We ran HSE06 on an O vacancy in a stack of monoclinic HfO2(001) between TaC(001) electrodes (9.0 Å from the electrode's outer plane at interface 1, in the monoclinic HfO2, at a site bonded to 3 Hf, 7.5×10¹³ per cm²) (remark: one site in one model) and found that its stable charge state for E<sub>F</sub> at the electrode Fermi level is 0.00 e, its number of electrons transferred from the defect to the electrode (Bader) is 0.00 and its minimum Hf–Hf separation across the vacancy is 3.32 Å.
When substitutional Al at the Hf site in an amorphous HfO<sub>2</sub> stack between W(110) electrodes with 6.2 extra O/nm² (in the a-HfO<sub>2</sub> dielectric, 9.3 Å from the terminating plane of the electrode at interface 2, first shell of 7 O, density per area 8.8×10¹³ cm⁻²) is calculated with r2SCAN (remark: one site in one model), the stable charge state for E<sub>F</sub> at the electrode Fermi level is -1 e, the number of electrons transferred from the defect to the electrode (Bader) is -0.37, the net Bader charge of the Al atom is 2.57 e and the nearest-neighbor distance of the Al atom, to O is 1.78 Å.
When an O vacancy in a stack of amorphous HfO2 and amorphous SiO2 between TiN(001) electrodes with 1.7 more O per nm² (9.0 Å from the electrode's outer plane at interface 2 (with the amorphous SiO2) and 1.8 Å from the boundary between the oxides, in the amorphous SiO2, at a site bonded to 2 Si, 8.6×10¹³ per cm²) is calculated with r2SCAN (remark: one site in one model; only metastable here), the stable charge state for E<sub>F</sub> at the electrode Fermi level is 0.00 e, the number of electrons transferred from the defect to the electrode (Bader) is -0.01 and the minimum Si–Si separation across the vacancy is 2.43 Å.
When the La_Hf defect in an MIM stack of orthorhombic Hf<sub>0.5</sub>Zr<sub>0.5</sub>O<sub>2</sub> between TiN(111) electrodes with an excess of 5.6 O/nm² (host: orthorhombic Hf<sub>0.5</sub>Zr<sub>0.5</sub>O<sub>2</sub>, site coordination: 7 O, separation from the outer electrode plane at interface 1: 7.7 Å, density: 6.3×10¹³ cm⁻²) is calculated with r2SCAN (remark: one site in one model; the oxide holds a little charge at the Fermi level; another charge is nearly as low), the stable charge state for E<sub>F</sub> at the electrode Fermi level is -1 e.
We ran HSE06 on a V_O in an a-SiO<sub>2</sub> stack with Ru(0001) electrodes on both sides and 1.1 excess O/nm² (in the a-SiO<sub>2</sub> dielectric, 8.3 Å from the terminating plane of the electrode at interface 1, first shell of 2 Si, density per area 10.5×10¹³ cm⁻²) (remark: one site in one model; run without spin) and found that its stable charge state for E<sub>F</sub> at the electrode Fermi level is 0.00 e, its number of electrons transferred from the defect to the electrode (Bader) is 0.00 and its minimum Si–Si separation across the vacancy is 2.35 Å.
We ran LAK on an oxygen vacancy in a stack of a-Al<sub>2</sub>O<sub>3</sub> between two TiN(001) electrodes (in the a-Al<sub>2</sub>O<sub>3</sub> dielectric, 6.8 Å from the terminating plane of the electrode at interface 2, first shell of 3 Al, density per area 8.6×10¹³ cm⁻²) (remark: one site in one model) and found that its stable charge state for E<sub>F</sub> at the electrode Fermi level is 0.00 e.
When oxygen vacancy in a metal-insulator-metal structure with amorphous Al<sub>2</sub>O<sub>3</sub> and Ru(0001) electrodes (in the a-Al<sub>2</sub>O<sub>3</sub> dielectric, 7.1 Å from the terminating plane of the electrode at interface 1, first shell of 3 Al, density per area 10.5×10¹³ cm⁻²) is calculated with HSE06 (remark: one site in one model; the charge is unsure; run without spin), the stable charge state for E<sub>F</sub> at the electrode Fermi level is 2 e.
When oxygen vacancy in TiN(001)/a-HfO<sub>2</sub>/TiN(001) stack with oxygen content raised by 5.2 atoms per nm² (in the a-HfO<sub>2</sub> dielectric, 6.1 Å from the terminating plane of the electrode at interface 1, first shell of 3 Hf, density per area 8.6×10¹³ cm⁻²) is calculated with HSE06 (remark: one site in one model), the stable charge state for E<sub>F</sub> at the electrode Fermi level is 2 e, the number of electrons transferred from the defect to the electrode (Bader) is 0.78 and the minimum Hf–Hf separation across the vacancy is 3.61 Å.
We ran r2SCAN on interstitial oxygen in a stack of amorphous Al<sub>2</sub>O<sub>3</sub> sandwiched between TaN(001) electrodes with 4.8 more O atoms per nm² (interface 2, 8.8 Å from the electrode's outermost plane, within the amorphous Al<sub>2</sub>O<sub>3</sub>, 8.0×10¹³ per cm²) (remark: one site in one model) and found that its stable charge state for E<sub>F</sub> at the electrode Fermi level is -2 e, its number of electrons transferred from the defect to the electrode (Bader) is -0.76, its net Bader charge of the O atom is -1.74 e and its nearest-neighbor distance of the O atom, to Al is 1.82 Å.
When substitutional Al on the Hf site in the Mo(110)/m-HfO<sub>2</sub>(010)/Mo(110) metal–insulator–metal stack (N = 9.4×10¹³ cm⁻², m-HfO<sub>2</sub> site coordinated to 7 O, 10.4 Å from the electrode's outermost plane at interface 1) is calculated with HSE06 (remark: one site in one model), the stable charge state for E<sub>F</sub> at the electrode Fermi level is -1 e, the number of electrons transferred from the defect to the electrode (Bader) is -0.24, the nearest-neighbor distance of the Al atom, to O is 1.85 Å and the net Bader charge of the Al atom is 2.59 e.
When La on Si's site in a stack of amorphous SiO2 between Mo(110) electrodes with 1.8 more O per nm² (8.7 Å from the electrode's outer plane at interface 1, in the amorphous SiO2, at a site bonded to 4 O, 8.9×10¹³ per cm²) is calculated with r2SCAN (remark: one site in one model), the stable charge state for E<sub>F</sub> at the electrode Fermi level is -1 e, the number of electrons transferred from the defect to the electrode (Bader) is -0.47, the net Bader charge of the La atom is 2.19 e and the nearest-neighbor distance of the La atom, to O is 2.18 Å.
We ran LAK on oxygen vacancy in TiN(001)/m-ZrO<sub>2</sub>(010)/TiN(001) stack (+5.5 O/nm²) (N = 9.2×10¹³ cm⁻², m-ZrO<sub>2</sub> site coordinated to 4 Zr, 9.7 Å from the electrode's outermost plane at interface 2) (remark: one site in one model) and found that its stable charge state for E<sub>F</sub> at the electrode Fermi level is 1 e and its number of electrons transferred from the defect to the electrode (Bader) is 0.37.
When a V_O in an a-Al<sub>2</sub>O<sub>3</sub> stack with Mo(110) electrodes on both sides and 6.2 excess O/nm² (in the a-Al<sub>2</sub>O<sub>3</sub> dielectric, 9.6 Å from the terminating plane of the electrode at interface 2, first shell of 3 Al, density per area 8.9×10¹³ cm⁻²) is calculated with LAK (remark: one site in one model), the stable charge state for E<sub>F</sub> at the electrode Fermi level is 0.00 e.
When an O vacancy in a stack of amorphous SiO2 between W(110) electrodes with 1.8 more O per nm² (6.0 Å from the electrode's outer plane at interface 2, in the amorphous SiO2, at a site bonded to 2 Si, 8.8×10¹³ per cm²) is calculated with HSE06 (remark: one site in one model), the stable charge state for E<sub>F</sub> at the electrode Fermi level is 0.00 e, the number of electrons transferred from the defect to the electrode (Bader) is 0.05 and the minimum Si–Si separation across the vacancy is 2.44 Å.
When an oxygen vacancy in a stack of a-HfO<sub>2</sub> between two TaN(001) electrodes (in the a-HfO<sub>2</sub> dielectric, 9.1 Å from the terminating plane of the electrode at interface 1, first shell of 4 Hf, density per area 8.0×10¹³ cm⁻²) is calculated with LAK (remark: one site in one model), the stable charge state for E<sub>F</sub> at the electrode Fermi level is 0.00 e and the number of electrons transferred from the defect to the electrode (Bader) is -0.03.
We ran HSE06 on La on Ta's site in a stack of amorphous Ta2O5 between TiN(001) electrodes with 5.2 more O per nm² (10.3 Å from the electrode's outer plane at interface 1, in the amorphous Ta2O5, at a site bonded to 7 O, 8.6×10¹³ per cm²) (remark: one site in one model) and found that its stable charge state for E<sub>F</sub> at the electrode Fermi level is -2 e, its number of electrons transferred from the defect to the electrode (Bader) is -0.52, its nearest-neighbor distance of the La atom, to O is 2.22 Å and its net Bader charge of the La atom is 2.25 e.
We ran LAK on an O vacancy in a stack of amorphous HfO2 between Ti3AlC(001) electrodes (5.3 Å from the electrode's outer plane at interface 2, in the amorphous HfO2, at a site bonded to 4 Hf, 7.2×10¹³ per cm²) (remark: one site in one model) and found that its stable charge state for E<sub>F</sub> at the electrode Fermi level is 0.00 e and its number of electrons transferred from the defect to the electrode (Bader) is 0.01.
When oxygen vacancy in a metal-insulator-metal structure with amorphous HfO<sub>2</sub> and Ru(0001) electrodes (in the a-HfO<sub>2</sub> dielectric, 5.2 Å from the terminating plane of the electrode at interface 2, first shell of 3 Hf, density per area 10.5×10¹³ cm⁻²) is calculated with LAK (remark: one site in one model), the stable charge state for E<sub>F</sub> at the electrode Fermi level is 2 e and the number of electrons transferred from the defect to the electrode (Bader) is 0.84.
We ran r2SCAN on oxygen vacancy in TaN(001)/a-SiO<sub>2</sub>/TaN(001) stack with oxygen content raised by 4.0 atoms per nm² (in the a-SiO<sub>2</sub> dielectric, 7.6 Å from the terminating plane of the electrode at interface 1, first shell of 2 Si, density per area 8.0×10¹³ cm⁻²) (remark: one site in one model) and found that its stable charge state for E<sub>F</sub> at the electrode Fermi level is 0.00 e, its number of electrons transferred from the defect to the electrode (Bader) is 0.01 and its minimum Si–Si separation across the vacancy is 2.56 Å.
We ran r2SCAN on substitutional La on the Hf site in the Pt(111)/m-HfO<sub>2</sub>(010)/Pt(111) metal–insulator–metal stack (N = 9.4×10¹³ cm⁻², m-HfO<sub>2</sub> site coordinated to 7 O, 10.5 Å from the electrode's outermost plane at interface 2) (remark: one site in one model) and found that its stable charge state for E<sub>F</sub> at the electrode Fermi level is -1 e, its number of electrons transferred from the defect to the electrode (Bader) is -0.37, its net Bader charge of the La atom is 2.14 e and its nearest-neighbor distance of the La atom, to O is 2.25 Å.
When oxygen vacancy in a metal-insulator-metal structure with amorphous Al<sub>2</sub>O<sub>3</sub> and Pt(111) electrodes (in the a-Al<sub>2</sub>O<sub>3</sub> dielectric, 5.6 Å from the terminating plane of the electrode at interface 1, first shell of 4 Al, density per area 9.9×10¹³ cm⁻²) is calculated with LAK (remark: one site in one model; the defect moves or rebonds away from this site; only metastable here; run without spin), the stable charge state for E<sub>F</sub> at the electrode Fermi level is 2 e and the number of electrons transferred from the defect to the electrode (Bader) is 0.93.